Simulation summary

Q: What does harmonic transition-state theory on r2SCAN+rVV10//rev-vdW-DF2 give for O₂(ad) → 2 O(ad) on the hfac-precovered Ru(0001) surface, 1.3 hfac per nm² (1.59 nm² cell, hfac: hexafluoroacetylacetonate) (remark: the same calculation in rev-vdW-DF2 missed its lab check on clean surfaces' barriers; no saddle was found on the path)?
A: The log10 of the backward rate constant in s⁻¹ (300 °C, per site at unit coverages) is -24.1.